First-principles data

tetragonal LaCu2ZnGa in I-4m2 by DFT (r2SCAN) -> ⟨V_Bader⟩(La) 22.1 Å^3, ⟨V_Bader⟩(Cu) 17.4 Å^3, ⟨V_Bader⟩(Zn) 16.3 Å^3, ⟨V_Bader⟩(Ga) 18.1 Å^3
ZrZn in Pm-3m by DFT (r2SCAN) -> unscreened intraband plasma energy 2.04 eV, lowest plasmon frequency 15.21 eV, percentage of solar radiation absorbed by an opaque slab 45 %, VLT (10 nm film) 17 %, avg. Im ε_inter for λ from 800 to 2500 nm 32
monoclinic YAgMo2O8 in C2/m by DFT (r2SCAN) -> 2p-projected electron count per O site in the occupied bands 4.8, mean energy of the filled oxygen 2p states measured from the valence band edge -2.97 eV
tetragonal Ta5Cr4Ru in P4/mmm by DFT (r2SCAN) -> average volume per atom 15.0 Å³ per atom